With optB88-vdW on rev-vdW-DF2 geometries, we obtain for an ordered monolayer of the thiol C2H6S (R-SH → RS* + ½ H2, R = ethyl) on Au(111) (clean surface) (molecular coverage 5.49 nm⁻², 2 per periodic cell) (remark: this kind of calculation missed its lab check; without the metal adatoms that real thiolates bind; such changes were mostly too negative; noisy by about 0.05 eV; without the herringbone reconstruction) a WF shift vs. uncoated substrate of -1.46 eV.
Calculations on an ordered monolayer of the alcohol C18H38O (R-OH → RO* + ½ H2, R = octadecyl) on Mo(110) (clean surface) (molecular coverage 3.58 nm⁻², 1 per periodic cell) with rev-vdW-DF2 (remark: this kind of calculation missed its lab check; such changes were mostly too negative) yield a WF shift vs. uncoated substrate of -1.81 eV.